Computed values

cleavage of the Si–N bond by H3PO4 in water for the Si(CH3)(NH2)2-NHSiH3 cluster model of SiCN, 3 further explicit waters, etchant at 1 mol/L, associative path | r²SCAN-D4/SMD//B3LYP-D4 (remark: this method missed its lab check) | Gibbs energy of the third reaction intermediate (adduct) minus the summed Gibbs energies of the individual reactants at 25 °C: -27.2 kJ mol⁻¹ | ΔG_TS4 relative to the sum of the isolated reactants (transfer of 2 H, T = 25 °C): -26.4 kJ mol⁻¹ | free energy of the adduct INT4 relative to the isolated reactants at 25 °C: -47.0 kJ mol⁻¹ | free energy of TS5 (Si-N bond breaking) at 25 °C with respect to the separated reactants: -30.8 kJ mol⁻¹ | ΔG(separated reactants → product complex) at 25 °C: -95.0 kJ mol⁻¹